With rev-vdW-DF2, we obtain for GaMe adsorbed on bare Cu(111) (coverage 1.14 per nm², intact) a shortest interfacial Ga-Cu bond, adsorbate Ga to substrate Cu of 2.43 Å.